- *BF3 → *BF2 + *F over Ir(111): r2SCAN+rVV10//rev-vdW-DF2 (remark: not checked against measurements) surface reaction energy ΔE, each adsorbate in its own cell 0.73 eV
- Ru(0001)-p(2×2)-O (θ = 1/4, hcp sites), C atom (bonded to 2 O and C) of intact adsorbed CF3COOH, surface coverage 0.99 nm⁻²: PBEsol ΔSCF on r2SCAN+rVV10 geometries (remark: its lab check passed, but had no case like this) C 1s core-electron binding energy (CEBE) from EF on a scale anchored to one measured line 287.56 eV
- amorphous In-Ga-Zn oxide (In:Ga:Zn = 10:1:1), O atom (bonded to 3 In and 1 Zn; 2.47 Å from the defect) at an O vacancy holding one H (charge -1; as H on metal; the missing O was bonded to 3 In and 1 Zn; nearest metals In at 1.7 Å, In at 2.0 Å, In at 2.3 Å, In at 3.5 Å and In at 3.9 Å): r2SCAN (remark: not checked against measurements; a learned potential made the glass; it may ionize in a larger cell; metals trap two of the electrons, and in HSE06 such forms are almost never as stable as charge +1; without the cell's charged background, about 0.2 eV higher per unit of positive charge; with the core hole its sign may differ) initial-state O 1s core-level binding energy shift relative to the O average in the defect-free film -0.32 eV, initial-state O 1s core-level shift (CLS) from the same atom's binding energy in the pristine structure -0.04 eV
- rhombohedral YOF [R-3m], As on Y's site, with the pure elements as reservoirs: r2SCAN with HSE06 band edges (remark: not checked against measurements) midgap formation energy 7.89 eV, defect charge state q (EF at midgap) 0.00 e
- interstitial H in amorphous In-Ga-Zn oxide (In:Ga:Zn = 1:3:6), charge -1, as a hydroxyl whose O is bonded to Zn at 1.90 Å, Zn at 2.21 Å, In at 2.30 Å, with the next O 1.56 Å from H: r2SCAN (remark: a learned potential made the glass; this method's wavenumbers just missed their lab check) harmonic vibrational frequency of the O-H stretch 2997 1/cm, interatomic distance of the O–H bond 0.997 Å, Bader charge of the hydrogen atom 0.62 e
- surface decomposition of SiBrCl3* to SiCl3* + Br* on the Si termination of tetragonal-phase WSi2(112): harmonic transition-state theory on rev-vdW-DF2 (remark: this method missed its lab check on barriers) log10 k_fwd (s⁻¹) at 200 °C 8.4, log10 k_fwd (s⁻¹) at 300 °C 9.1, log10 k_fwd (s⁻¹) at 400 °C 9.6, log10 kb (s⁻¹ per site, unit coverages) at 300 °C -5.1, log10 of the reactive sticking coefficient at 300 °C -3.9
- monoclinic zirconia, interstitial hydrogen, q = +1, without phonon-carrier scattering, orientational average: PBEsol (partly with r2SCAN force constants) + T-matrix and Boltzmann transport (remark: the same calculation in r2SCAN missed its lab check on dopants that give free carriers; the defect's scattering is probably a little low; the host's anharmonic force constants fit less well than usual) lattice contribution to the thermal conductivity at 300 K with 1 × 10¹⁷ defects per cm³ 10.7 W/m-K, phonon thermal conductivity at 300 K and a defect density of 1 × 10¹⁸ cm⁻³ 10.7 W/m-K, lattice thermal conductivity at 300 K for a defect concentration of 1 × 10¹⁹ cm⁻³ 10.7 W/m-K, kph (300 K, defect conc. 1e20 cm⁻³) 10.3 W/m-K, phonon heat conductivity for 1 × 10²¹ defects per cubic centimeter at 300 K 8.24 W/m-K
- gas-phase dissociation Nb(O)Me → NbMe + O: r2SCAN-D4//ωB97X-D3(BJ) (remark: not checked against measurements) bond dissociation energy D_0 7.62 eV
- a-In-Zn-O (cation ratio In:Zn = 1:1), In atom (neighbours O at 2.07, 2.16, 2.20, 2.24, 2.24 and 2.49 Å; nearest metal Zn at 2.89 Å; 3.56 Å from the defect) at interstitial H (charge 0; as H on metal; nearest metals Zn at 1.8 Å, Zn at 1.8 Å, In at 3.6 Å, In at 3.6 Å and Zn at 3.6 Å): LAK on r2SCAN geometries (remark: a learned potential made the glass; the isotropic part lacks core polarization; this form is never the stable one in HSE06) isotropic hyperfine interaction with the indium-115 nucleus -26.9 MHz, ¹¹⁵In hyperfine coupling tensor principal component (smallest in magnitude) -26.4 MHz, intermediate-magnitude principal value of the ¹¹⁵In hyperfine tensor -26.7 MHz, A_max(¹¹⁵In) (hyperfine principal value of largest magnitude) -27.5 MHz
- a single Cu adatom on Cu(100) under 3% of biaxial tension: r2SCAN+rVV10 nearest Cu neighbor distance at the minimum-energy binding site 2.37 Å, height h at the preferred adsorption site, above the top atom of the clean surface 1.45 Å, Bader partial charge at the energetically preferred site -0.04 e, size of the adatom's Hirshfeld spin moment at its lowest-energy binding site 0.00 μ_B
- wurtzite AlN with Ca on 25% of the cation sites and Ti on 25% of the cation sites, stress-free, one quasi-random Al24Ca12Ti12N48 cell: HSE06 on r2SCAN+rVV10 geometries (remark: this method missed its lab check) calculated electronic band gap (counting any defect levels) 2.50 eV
- amorphous SiO2 with 4.1 OH/nm², reaction O-H* + Hf(MeCp)2Me(OMe) → O-Hf(MeCp)2Me* + MeOH (Hf(MeCp)2Me(OMe) = methoxo(methyl)bis(methylcyclopentadienyl)hafnium) at a full inhibitor layer of (dimethylamino)trimethylsilane (bound by SiMe3(NMe2) + H* → SiC3H9* + C2H7N; 2.8 per nm²), simulation cell cross-section 1.45 nm²: optB88-vdW//r2SCAN+rVV10 (remark: not checked against measurements; a higher saddle may lie on the way; one patch of a glass that a learned potential made; the slab has a lower form) ETS relative to the separated reactants 2.15 eV, activation barrier relative to the adsorbed state 3.12 eV, transition-state energy difference between the inhibited and uninhibited surfaces (inhibited − uninhibited, each at its best site) 3.32 eV
- the gas-phase ion-pair formation e⁻ + ZnEt(SH) → Zn(SH)⁻ + C2H5⁺ + e⁻: r2SCAN-D4//ωB97X-D3(BJ) (remark: not checked against measurements) thermochemical threshold at 0 K 9.28 eV
- amorphous-phase InGaZnO4, Ga atom (bonded to 5 O; to 6 O without the defect; 2.32 Å from the defect) at an O vacancy holding two H (charge 0; as two H on metals; the missing O was bonded to 2 In, 1 Ga and 1 Zn; nearest metals In at 2.1 Å, Zn at 2.2 Å, Ga at 2.3 Å, In at 2.6 Å and Zn at 3.0 Å): r2SCAN (remark: not checked against measurements; a learned potential made the glass; with the core hole its sign may differ) initial-state Ga 1s core-level binding energy shift relative to the Ga average in the defect-free film -0.09 eV, initial-state Ga 1s core-level shift (CLS) from the same atom's binding energy in the pristine structure 0.38 eV
- amorphous TiO2 with 4.1 OH/nm², bis(dimethylamino)dimethylsilane adsorbed, simulation cell cross-section 1.46 nm²: r2SCAN+rVV10 (remark: one patch of a glass that a learned potential made) change in surface dipole moment per simulation cell upon adsorption (positive when its positive end faces outward) 0.98 e Å, adsorption-energy ZPE correction 0.14 eV, adsorption entropy ΔS_ads at 250 °C and 1 bar, harmonic approximation -242 J/(mol K)
- monoclinic hafnium oxide, interstitial oxygen next to interstitial oxygen, charge -1, spin 1/2, about C1 symmetry, nucleus: Hf with 7 O at 2.05 to 2.25 Å, 3.02 Å from the atom with the most spin: HSE06 (remark: this charge is never the stable one; the isotropic part lacks core polarization) ¹⁷⁷Hf Fermi contact hyperfine interaction -11.4 MHz, axial hyperfine constant b of hafnium-177 with A∥ = a + 2b -0.39 MHz
- wurtzite ZnO [P63mc], Ag on Zn's site next to S on O's site, charge -1, atom: Ag with 3 O at 2.27 to 2.29 Å, 1 S at 2.45 Å and 2 Zn at 2.86 to 2.87 Å, part of the defect: r2SCAN ground-state Bader charge of Ag 0.49 e
- carbon [Fd-3m, cubic], divacancy (V2), charge +1, spin 1/2, about Cs symmetry, nucleus: C with 4 C at 1.54 to 1.56 Å, 4.4 Å from the atom with the most spin: PBEsol on HSE06 geometries (remark: may be spin-contaminated) isotropic ¹³C hyperfine coupling constant -4.31 MHz, anisotropic ¹³C HFC A_aniso (A∥ = A_iso + 2A_aniso) -0.83 MHz, Voronoi spin population of the atom -0.007 electrons
- NiF⁺ formation from gas-phase NiHF (e⁻ + NiHF → NiF⁺ + H + 2e⁻): r2SCAN-D4//ωB97X-D3(BJ) (remark: not checked against measurements) thermochemical threshold at 0 K 12.12 eV
- a-In-Zn-O (cation ratio In:Zn = 1:5), O atom (bonded to 4 Zn; 3.77 Å from the defect) at interstitial H (charge +1; as a hydroxyl; nearest metals Zn at 2.3 Å, Zn at 2.4 Å, Zn at 2.4 Å, Zn at 2.5 Å and Zn at 2.9 Å): HSE06 on r2SCAN geometries (remark: such values missed their lab check; a learned potential made the glass; includes a lasting rearrangement of the glass) electric quadrupole coupling constant C_Q of the O-17 nucleus 3.37 MHz
- short-circuited Mo(110)/Hf0.5Zr0.5O2(001)/Mo(110) capacitor with a polar Pca2_1 film, 8 cation layers thick, ordered alloy, bcc Mo strained to match the film, abrupt interfaces, single domain, polarization relative to cubic fluorite, 1/2 extra N per outermost cation at the top interface, P pointing away from that interface: PBEsol on r2SCAN+rVV10 geometries (remark: not checked against measurements; includes any change in the interface's reconstruction) excess-N formation energy E_f relative to the stoichiometric interface (μN from N2 at 0 K, uncorrected) -1.89 eV per N added
- unmodified WO3(001) in the monoclinic phase, ordered monolayer of the carboxylic acid C11H5F17O2 (R-COOH → RCOO* + H*, R = 1H,1H,2H,2H-perfluorodecyl, H* on a surface anion): rev-vdW-DF2 (remark: this kind of calculation missed its lab check; at one density or more, protons moved, so the layer isn't quite the equation's product) packing density with the lower energy per molecule (1.84 vs. 3.69) 3.69 molecules/nm²
- amorphous InGaZnO_x (In/Ga/Zn molar ratio 2/3/1), Ga atom (bonded to 5 O; 3.43 Å from the defect) at an O vacancy (charge +2; the missing O was bonded to 1 In and 2 Ga; nearest metals Ga at 2.2 Å, In at 2.3 Å, Ga at 2.4 Å, Ga at 3.4 Å and Zn at 3.5 Å): HSE06 on r2SCAN geometries (remark: such values missed their lab check; a learned potential made the glass) ⁷¹Ga NMR quadrupolar coupling parameter C_Q -19.2 MHz
- the gas-phase reaction Ti(SiMe3)Cl3 → TiCl3 + SiMe3: a collision-limit estimate on PBE0-D3(BJ) (remark: not checked against measurements) log10 of the upper limit to the high-pressure-limit rate constant (s⁻¹) at 200 °C -0.2, log10 of the upper limit to the high-pressure-limit rate constant (s⁻¹) at 300 °C 3.2, log10 of the upper limit to the high-pressure-limit rate constant (s⁻¹) at 400 °C 5.6
- Cl dopant at the O site of amorphous In-Ga-O with cation ratio In:Ga = 1:1, site average: HSE06 (relaxed in HSE06) (remark: a learned potential made the glass; not checked against measurements; the sites that gave a value needn't be typical) energy of the oxygen vacancy filling reaction with half a molecule of Cl2 (defect charge 0 unfilled and +1 filled, Fermi level at the conduction band minimum, negative if favoured) -1.67 eV
- polar orthorhombic (Pca21) HfO2 with C on 3.12% of the cation sites, stress-free, one quasi-random Hf31CO64 cell, uniform polarization reversal with the polar and spacer layers swapping roles: r2SCAN (remark: the same calculation in r2SCAN+rVV10 missed its lab check; real films switch at far lower fields) intrinsic coercive field for forward switching, from the steepest slope of the energy path 13.3 MV/cm, intrinsic switching field from the maximum slope of the energy path, backward 7.9 MV/cm
- aluminum phosphide [F-43m, cubic], Zn on Al's site at the intrinsic stacking fault on (111), -1 charge state, referenced to the corresponding bulk site on the energetically favored side of the polar fault: r2SCAN (VASP) (remark: not checked against measurements; uncertain by about 0.005 eV from the potential step across the fault) site energy ΔE in a hexagonal (h) stacking environment, 0.4 Å from the centre of the planar defect towards the cation-terminated face 0.034 eV, segregation energy E_seg (negative if favourable) in locally hexagonal stacking, 2.8 Å from the fault centre on the anion-face side 0.000 eV, segregation energy in a cubic-stacked layer 3.6 Å from the fault centre towards the cation face 0.066 eV, site energy at 5.9 Å from the fault center toward the anion face (cubic stacking) -0.001 eV, segregation energy in a cubic-stacked layer 9.9 Å from the fault centre towards the cation face 0.068 eV
- pristine Si(001)(2×1), band of the scissor of SiH2 bonded to two Si (mixed with the scissor of SiH2 bonded to Si; one mode per cell) at the reacting site after the step Si2H6(g) → Si2H5* + H* (at the two atoms of one dimer (bare Si and bare Si)), supercell cross-section 2.4 nm²: r2SCAN+rVV10 (remark: the product may have lower forms) harm. freq. 912 1/cm, ω_harm (D in place of H) 663 1/cm
- NH3 adsorbed on the Al/Co-terminated CoAl(110) surface: rev-vdW-DF2 (remark: this method missed its lab check) binding energy to the surface (negative if bound) -0.95 eV
- one Pd atom on defect-free freestanding single-layer 1T-SnS2, adatom at its binding site: r2SCAN+rVV10 site-projected moment of Pd (Hirshfeld scheme) 0.00 μ_B, total magnetization 0 μ_B
- clean p(2×2) Ge(100) with tilted (buckled) surface dimers and adsorbed MoF6, non-dissociative adsorption, θ = 0.78 nm⁻²: r2SCAN+rVV10 (remark: this method missed its lab check; partly dissociated, with a bond stretched by over 18%; the gap nearly closes, so it's sensitive to the cell and method) ΔE_ads (negative means binding) -1.94 eV
- zinc-blende ZnSe [F-43m], Si on Se's site: DD-RSH-CAM nearest-neighbour Si–Zn distance, charge state 0 2.39 Å, off-center displacement of Si (charge state 0) 0.09 Å, nearest-neighbour Si–Zn distance, charge state -1 2.33 Å, off-center displacement of Si (charge state -1) 0.10 Å, nearest-neighbour Si–Zn distance, charge state -2 2.30 Å, off-center displacement of Si (charge state -2) 0.05 Å